{"compound": "AuAg", "space_group": "R-3m", "system": "(11-20) surface, 8.8 Å film", "method": "PW91", "remark": "doubtful: it includes the strain energy of another functional's geometry", "surface energy [J/m²]": 0.88}
{"compound": "SrNi2Ge2", "space_group": "I4/mmm", "system": "(101) slab, d_slab = 3.8 Å", "method": "PET-OMat-S (machine-learned potential)", "surface energy [J/m²]": 0.90}
{"compound": "TiWSi4", "space_group": "F222", "system": "(110) slab, d_slab = 4.1 Å", "method": "rev-vdW-DF2", "remark": "doubtful: it includes the strain energy of another functional's geometry", "surface energy [J/m²]": 2.18}
{"compound": "Ga3Ge2", "space_group": "R-3m", "system": "(10-11) surface, 10.5 Å film", "method": "DFT (r2SCAN)", "remark": "doubtful: it includes the strain energy of another functional's geometry", "surface energy [J/m²]": 0.11}
{"compound": "W2Si3Ge", "space_group": "Amm2", "system": "(010) surface, 6.9 Å film", "method": "DFT (r2SCAN)", "surface energy [J/m²]": 2.23}
{"compound": "alpha-LiAlO2", "space_group": "R-3m", "system": "(11-20) slab, d_slab = 9.8 Å", "method": "DFT (PBE)", "surface energy [J/m²]": 1.99}
{"compound": "FeB-type TiSi", "system": "(100) slab, d_slab = 9.8 Å", "method": "DFT (PBE)", "surface energy [J/m²]": 2.32}
{"compound": "CoAg", "space_group": "R-3m", "system": "(11-20) surface, 8.1 Å film", "method": "DFT (PBE)", "surface energy [J/m²]": 1.02}
{"compound": "orthorhombic Cu2GeSe3", "space_group": "Imm2", "system": "(100) surface, 6.0 Å film", "method": "DFT (PBEsol)", "surface energy [J/m²]": 0.39}
{"compound": "CuInF4", "space_group": "C2/m", "system": "(100) slab, d_slab = 13.7 Å", "method": "DFT (PBEsol)", "surface energy [J/m²]": 0.69}
{"compound": "NbTi", "space_group": "Cmmm", "system": "(100) slab, d_slab = 4.8 Å", "method": "rev-vdW-DF2", "remark": "doubtful: it includes the strain energy of another functional's geometry", "surface energy [J/m²]": 2.12}
{"compound": "In3PAs2", "space_group": "P3m1", "system": "(11-20) slab, d_slab = 4.3 Å", "method": "DFT (PBE)", "remark": "doubtful: it includes the strain energy of another functional's geometry", "surface energy [J/m²]": 0.38}
{"compound": "bcc Fe", "system": "(110) slab, d_slab = 9.8 Å", "method": "DFT (PBE)", "remark": "doubtful: it includes the strain energy of another functional's geometry", "surface energy [J/m²]": 2.69, "experiment": "Fe (δ, Im-3m): mean surface energy 2.08 J/m² (polycrystal)"}
{"compound": "MgCuAl2", "space_group": "Cmcm", "system": "(001) slab, d_slab = 3.5 Å", "method": "DFT (r2SCAN)", "surface energy [J/m²]": 1.59}
{"compound": "GeSiCSn", "space_group": "P3m1", "system": "(11-20) slab, d_slab = 3.8 Å", "method": "PET-OMAD-S (machine-learned potential)", "surface energy [J/m²]": 0.92}
{"compound": "Ag", "space_group": "R-3m", "system": "(0001) slab, d_slab = 14.2 Å", "method": "PET-OMAD-S (machine-learned potential)", "surface energy [J/m²]": 0.96, "experiment": "Ag (Fm-3m): mean surface energy 1.14 J/m²"}